First-principles data

HSE06 gives P42/nmc tetragonal HfO2:N (6.25% of anion sites) with charge-compensating V_O (3.12% of O sites) (Hf32O58N4 supercell, cell shape and volume relaxed to zero stress) (remark: not checked against measurements; the tetragonal cell is distorted, and is tetragonal only on average) a shortest edge of the pseudocubic cell of 5.071 Å, a middle edge of the pseudocubic cell of 5.093 Å and a longest edge of the pseudocubic cell of 5.148 Å.

r²SCAN+rVV10 predicts that the band of the rock of CH3 bonded to C (mixed with the wag of CH2 bonded to C and Si; C-C stretch of CH2 bonded to C and Si; the higher in wavenumber of 2 such; one mode per cell) at the reacting site after the step O-H* + Si(nPr)Cl3 → O-Si(nPr)Cl2* + HCl on α-cristobalite SiO2(101) with 4.9 single silanols per nm² (1.6 nm² cell) (remark: the product may have lower forms) has a share of the named motion in the band of 43 %.

r²SCAN ΔSCF on r²SCAN+rVV10 geometries predicts that a Cl atom (bonded to Si of the surface; Cl-surface Si 2.05 Å) of the adsorbed product of the step HfCl3* → HfCl2* + Cl* (earlier: HfCl4 dissociates at its bond to Cl) on bare β-Si3N4(0001) (coverage 0.67 per nm²) (remark: not checked against measurements; the surface is metastable, as it has a lower form; the product may have lower forms) has a core-level Cl 2p3/2 binding-energy shift (relative to Cl bonded to Hf in gaseous HfCl4) of -2.22 eV, an initial-state part of the Cl 2p3/2 shift (relative to Cl bonded to Hf in gaseous HfCl4) of -1.28 eV and a final-state (screening) part of the Cl 2p3/2 shift (relative to Cl bonded to Hf in gaseous HfCl4) of -0.94 eV.

r²SCAN (VASP) gives substitutional Sb solute on the P site at a coherent (111) twin boundary in boron phosphide [F-43m] (rotation-type twin, total supercell charge 0) a relaxation volume (far from the fault) of 11.0 Å³.

B2GP-PLYP-D3(BJ)//ωB97X-D3(BJ) predicts that Cl atom elimination from NiOCl upon gas-phase electron capture to leave the NiO⁻ anion (remark: not checked against measurements; a ground state's spin is unsure) has a thermochemical threshold energy at 0 K of 1.80 eV.

RPBE predicts that Cr on Ti's site in α-Ti [P63/mmc] (remark: the same calculation in PBEsol missed its lab check) has a lowest principal value of the elastic dipole (positive if it expands the crystal) of -2.8 eV, a middle principal value of the elastic dipole (positive if it expands the crystal) of -2.0 eV and a highest principal value of the elastic dipole (positive if it expands the crystal) of -2.0 eV.

rev-vdW-DF2 predicts that atomic B adsorbed on Al-terminated θ-CuAl2(001) has a shortest bond from adsorbate B to surface Cu of 2.08 Å and a shortest bond from adsorbate B to surface Al of 2.17 Å.

optB88-vdW//rev-vdW-DF2 predicts that atomic C adsorbed on Si-terminated NbSi2(10-12) (remark: the same calculation in rev-vdW-DF2 missed its lab check) has a formation energy (against CH4(g) and H2(g)) of 1.73 eV.

r²SCAN+rVV10 gives nickel-doped ZrO2, monoclinic P21/c polymorph, 6.25% cation-site substitution, 3.12% of O sites vacant as compensation (zero external stress, random alloy modelled by one Zr30Ni2O62 SQS) (remark: not checked against measurements) a shortest edge of the pseudocubic cell of 5.138 Å, a middle edge of the pseudocubic cell of 5.200 Å and a longest edge of the pseudocubic cell of 5.302 Å.

optB88-vdW//rev-vdW-DF2 predicts that MoO(NH)Cl4 adsorbed on Mo/N-terminated β-Mo2N(001) (remark: the same calculation in rev-vdW-DF2 missed its lab check) has a formation energy (against Mo(s), HCl(g), NH3(g), H2O(g) and H2(g)) of -6.19 eV.

rev-vdW-DF2 predicts that CH3CHCH_ad → CH3CCH_ad + H_ad on IrSi (011) (Si-terminated, axes b < a < c) (remark: this method missed its lab check) has an activation barrier from the adsorbed reactant of 0.94 eV.

scalar-relativistic r²SCAN predicts that a two-atom system of uncharged Os and Pb in free space (lowest state found, referenced to the free atoms) (remark: not checked against measurements) has an interaction energy (0.45 Å apart) of 8144.5 eV, an interaction energy (0.5 Å apart) of 5649.2 eV, an interaction energy (0.6 Å apart) of 2935.2 eV, an interaction energy (0.7 Å apart) of 1643.0 eV, an interaction energy (0.8 Å apart) of 960.4 eV and an interaction energy (0.9 Å apart) of 581.4 eV.

r²SCAN+rVV10 gives a freestanding HfO2 membrane with (011) faces and 8 cation layers, derived from the polar oIII polymorph (Pca2_1) (polarized along c, with NH2⁻ and H⁺ bound to the positive and negative surfaces respectively, each at a coverage of 1 per 37 Å²) (remark: not checked against measurements; sensitive to the arrangement of H; the k-mesh can miss a band edge) an ionisation energy (polarization's positive face) of 5.83 eV, an ionisation energy (polarization's negative face) of 4.87 eV, an electron affinity (polarization's positive face) of 2.53 eV, an electron affinity (polarization's negative face) of 1.57 eV and a calculated band gap (counting any surface states) of 3.30 eV.

r2SCAN predicts that an O atom (bonded to 4 Zn; 2.59 Å from the defect) at interstitial H (charge -1; as H on metal; nearest metals Zn at 1.7 Å, Zn at 1.9 Å, Zn at 2.3 Å, Zn at 2.6 Å and Zn at 3.1 Å) in amorphous ternary oxide containing indium and zinc in a mole ratio of 1 to 5 (remark: not checked against measurements; a learned potential made the glass; usually not the lowest form at this charge; without the cell's charged background, about 0.2 eV higher per unit of positive charge; with the core hole its sign may differ) has an initial-state O 1s binding-energy shift (relative to its element's mean in the defect-free film) of 0.02 eV and an initial-state O 1s binding-energy shift (relative to the same atom without the defect) of -0.18 eV.

rev-vdW-DF2 gives interstitial W inside the layer in free-standing monolayer 2H-WS2 (remark: the same atoms are lower as another defect; not checked against measurements) a binding energy of the free neutral atom to the sheet (positive if bound) of 3.21 eV.

ωB97M-V//ωB97X-D3(BJ) gives vapor-phase SnCl2(OH) splitting into neutral SnCl2 and OH fragments (remark: not checked against measurements) a bond dissociation energy at 0 K of 1.84 eV.

vdW-DF2 predicts that AlMe3 adsorbed on bare Pt(111) (coverage 0.94 per nm², intact) (remark: the same calculation in r2SCAN+rVV10 missed its lab check; at best metastable, as a reacted form is lower in r2SCAN+rVV10) has an adsorption energy (against half a free Al2Me6 molecule) of -0.38 eV.

r²SCAN+rVV10//PBE0-D3(BJ) predicts that the gas-phase reaction Mo2O4Cl4 → 2 MoO2Cl2 (remark: not checked against measurements) has a dissociation enthalpy at 298 K of 27.0 kJ/mol.

LAK on r²SCAN geometries gives an O atom (bonded to 1 In and 2 Ga; 3.19 Å from the defect) at interstitial H (charge -1; as H on metal; nearest metals Ga at 1.5 Å, Zn at 2.7 Å, Ga at 2.8 Å, Ga at 3.0 Å and In at 3.0 Å) in underdense amorphous InGaZnO4 of density 5.24 g/cm³ (remark: such values missed their lab check; a learned potential made the glass; usually not the lowest form at this charge) a quadrupole coupling C_Q of ¹⁷O of 3.53 MHz.

HSE06 predicts that the P_Ge–As_Ge complex in germanium (global-minimum configuration found for each charge state) (remark: the pair may not be bound; a charge isn't stable at this strain) has a change in formation energy at +2% biaxial strain in the (001) plane in the most favourable orientation (charge +2, Fermi level at the valence band top) of 345 meV.

optB88-vdW gives SO2 adsorbed on a bare TiSi2 (C54) (001) slab (molecular adsorption, coverage 0.64 nm⁻²) (remark: the thin slab distorts; the surface is metastable, as it has a lower form; at best metastable, as a reacted form is lower in r2SCAN+rVV10) a shortest bond from adsorbate O to surface Ti of 2.04 Å.

RPBE//rev-vdW-DF2 gives CCHC(C)CHCHCC(ads) → CCHCHC(C)CHC(ads) + C(ads) on Ru(0001) an activation barrier from the adsorbed reactant of 0.77 eV.

PBEsol on rescaled r²SCAN geometries gives F hopping between interstitial positions in titanium monosilicide [Pnma] (remark: not checked against measurements) a migration barrier for diffusion along [010] (without zero-point energy) of 0.84 eV and a migration barrier for diffusion along [010] (with zero-point energy from r2SCAN) of 0.83 eV.

B2GP-PLYP-D3(BJ)//ωB97X-D3(BJ) predicts that formation of rearranged OAc⁺ from Mg(OAc) by electron impact in the gas phase (other products: Mg + 2e⁻) (remark: not checked against measurements) has a thermochemical threshold energy at 0 K of 11.26 eV.